BH$_3$* → BH$_2$* + H* on Ru(0001) already carrying 5.9 × 10¹⁴ Cl adatoms/cm² (simulation cell of 1.02 nm² in the surface plane) was studied in rev-vdW-DF2 (remark: this method missed its lab check on clean surfaces' barriers; any barrier to entering the layer is left out), where its transition-state energy referenced to the vapor-phase reactant equals -2.00 eV. Within optB88-vdW//rev-vdW-DF2, the reaction NH3* → NH2* + H* on Mo(110) precovered with 2.3 (Cp) per nm² (1.75 nm² cell) (remark: the same calculation in rev-vdW-DF2 missed its lab check on clean surfaces' barriers; any barrier to entering the layer is left out) is found to have a transition-state energy referenced to the vapor-phase reactant of -0.19 eV.